Calculated properties

At the HSE06 hybrid DFT level, Cd incorporated on the Ge sublattice (Cd$_\text{Ge}$) in rutile GeO$_{2}$ (P4$_{2}$/mnm, no. 136) (charge 0, spin 1, about D2h symmetry, nucleus: Ge with 6 O at 1.84 to 1.91 Å, 3.48 Å from the atom with the most spin, mean of 4 alike) shows a C$_{Q}$(⁷³Ge) of 25.3 MHz, an asymmetry parameter of the electric-field-gradient (EFG) tensor of 0.42, a Voronoi spin population of the atom of -0.001 electrons, a net s-electron spin within the atom's projector augmented-wave sphere of -0.002 electrons, a N$_{p}$↑ − N$_{p}$↓ in the atom's PAW sphere of -0.001 electrons and a d-orbital spin population in the atom's PAW sphere of 0.002 electrons.